| Formula | System | Functional | Remark | ¹⁷O quadrupole coupling constant (C_Q) [MHz] | Asymmetry η_Q of the quadrupole coupling tensor |
|---|---|---|---|---|---|
| InGaZnO4 in the amorphous state | O atom (bonded to 2 Ga and 1 Zn; 3.42 Å from the defect) at interstitial H (charge +1; as a hydroxyl; nearest metals Ga at 2.6 Å, In at 2.6 Å, Zn at 2.6 Å, Zn at 2.9 Å and Ga at 3.2 Å) | r2SCAN meta-GGA | such values missed their lab check; a learned potential made the glass; includes a lasting rearrangement of the glass | 5.07 | 0.73 |